{"compound": "In3SbS6", "space_group": "P2_1/m", "system": "Si_Sb center, site fraction 1/4", "method": "optB88-vdW", "net μ_spin per cell [Bohr magnetons]": 1, "largest atomic spin magnetic moment [Bohr magnetons]": 0.505}
{"compound": "2H delafossite YCuO2", "system": "Si_Cu center, 12.5% Si-doped", "method": "r²SCAN+D3(BJ)", "net μ_spin per cell [Bohr magnetons]": 1, "largest atomic spin magnetic moment [Bohr magnetons]": 0.086}